Simulation summary

crystal	symmetry	method	remark	energy relative to the C2/c phase [meV atom⁻¹]
KAlTe2	I4/mcm	r2SCAN+D3(BJ)	doubtful: it includes the strain energy of another functional's geometry	-32.88
arsenic monosulfide	P6₃mc	PET-OMat-S (machine-learned potential)	doubtful: it includes the strain energy of another functional's geometry	474.0